First-principles data

α-Al₂O₃ [No. 167], defect pair of a zinc-for-aluminum substitution and a germanium-for-aluminum substitution (ZnAl–GeAl), charge +1, spin 1/2, about C1 symmetry, nucleus: O with 3 Al at 1.86 to 1.96 Å and 1 Zn at 2.08 Å, with the most spin; DD-PBE0 on HSE06 geometries; isotropic ¹⁷O hyperfine coupling a: -31.7 MHz; axial ¹⁷O hyperfine coupling b (A∥ = a + 2b): -38.0 MHz; quadrupole coupling eQVzz/h of ¹⁷O: -3.69 MHz; net spin on the atom (in its Voronoi cell): 0.225 electrons
o-HfO₂ [No. 29], defect pair of a silicon-for-hafnium substitution and a silicon-for-hafnium substitution (SiHf–SiHf), charge +1, spin 1/2, about C1 symmetry, nucleus: O with 1 Si at 1.76 Å and 2 Hf at 2.17 to 2.29 Å, 2.23 Å from the atom with the most spin; DD-PBE0 on HSE06 geometries (remark: a lower, rearranged state exists; the electron may be partly the host's own); isotropic ¹⁷O hyperfine coupling a: -40.5 MHz; axial ¹⁷O hyperfine coupling b (A∥ = a + 2b): -38.8 MHz; quadrupole coupling eQVzz/h of ¹⁷O: -2.97 MHz; net spin on the atom (in its Voronoi cell): 0.226 electrons